Simulation summary

Crystal; Case; Method; Remark; Result
antipolar orthorhombic ZrO2 (space group Pbca) in which aluminum substitutes for 3.12% of the cations and fluorine for 1.56% of the anions; stress-free, one quasi-random Zr31AlO63F cell; DFT-LDA; not checked against measurements; energy difference from the polar Pca2_1 phase, E − E(Pca2_1) -4.5 meV per formula unit
vapor-phase conversion of RhCl(PF3)2 and SiH3 into Rh(PF3)2 and SiH3Cl by an abstraction mechanism; -; ωB97X-D3(BJ); -; "298 K reaction entropy at 1 bar 9.9 J/(mol K); reaction zero-point energy change ΔE_ZPE 6.4 kJ/mol"